| Crystal | Theory | d(ad–Cu), shortest, most stable site [Å] | Height h at the preferred adsorption site, above the top atom of the clean surface [Å] | Bader charge in the most favourable adsorption site [e] | Adatom spin moment magnitude (Hirshfeld) at the preferred adsorption site [μB] | Relative energy of the hcp site with respect to the fcc site [eV] |
|---|---|---|---|---|---|---|
| adsorbed Au monomer on Cu(111) stretched biaxially by 1.5% | r2SCAN+rVV10 | 2.50 | 1.97 | -0.34 | 0.00 | 0.020 |